r2SCAN+rVV10 predicts that CaMgCl₄(101̄) in #10 has a VBM depth below vacuum of 7.94 eV. r2SCAN gives CsBiO₂(010) in #15 a VBM depth below vacuum of 3.71 eV. r2SCAN predicts that KSbF₆(102) in #132 has a VBM depth below vacuum of 10.02 eV. r2SCAN gives the (100) surface of NaLiCuP in Pmn21 a VBM depth below vacuum of 3.07 eV. r2SCAN+rVV10 gives the (100) surface of PbSn3Nb4O12F4 in P-1 a VBM depth below vacuum of 6.59 eV. r2SCAN+rVV10 predicts that CsAu₃S₂(0001) in #164 has a VBM depth below vacuum of 3.98 eV. r2SCAN+rVV10 predicts that the (0001) surface of Sb(SeO3)F3 in R-3m has a VBM depth below vacuum of 9.11 eV. r2SCAN+rVV10 gives spinel Y₂ZnSe₄(100) a VBM depth below vacuum of 5.68 eV. r2SCAN gives HfSn₂O₆(100) in #65 a VBM depth below vacuum of 7.60 eV. r2SCAN predicts that NaBaAlWO₆(110) in #216 has a VBM depth below vacuum of 6.32 eV. r2SCAN gives NiFe₂O₄(120) in #74 a VBM depth below vacuum of 5.11 eV. r2SCAN predicts that CaZnHf₂O₆(0001) in #148 has a VBM depth below vacuum of 6.78 eV. r2SCAN gives RuTeSe(110) in #31 a VBM depth below vacuum of 4.81 eV. r2SCAN predicts that the (2-1-12) surface of AlHf3N5 in P-31m has a VBM depth below vacuum of 3.73 eV. r2SCAN gives the (01-12) surface of GeSiO4 in P3121 a VBM depth below vacuum of 8.32 eV. r2SCAN+U+rVV10 predicts that NaCuO₂(110) in #63 has a VBM depth below vacuum of 4.93 eV. r2SCAN gives CsBaSrLaMg₄Be₄Al₈N₁₆(210) in #82 a VBM depth below vacuum of 3.38 eV. r2SCAN gives the (001) surface of NiGe2O6 in Pnma (no spin) a VBM depth below vacuum of 7.96 eV. r2SCAN gives ordered ZnTe₀.₂S₀.₈(120) in #82 a VBM depth below vacuum of 6.05 eV. r2SCAN gives PaVO₅(110) in #32 a VBM depth below vacuum of 7.99 eV. r2SCAN+rVV10 gives the (120) surface of InGaAs2 in Pna21 a VBM depth below vacuum of 5.12 eV. r2SCAN+rVV10 predicts that a (100)-oriented surface of TlO(OH) in #62 has a VBM depth below vacuum of 7.12 eV. r2SCAN predicts that Ba₂TaGaAs₄(100) in #82 has a VBM depth below vacuum of 4.87 eV. r2SCAN+rVV10 gives the (010) surface of N3SO2F in Cc a VBM depth below vacuum of 8.35 eV.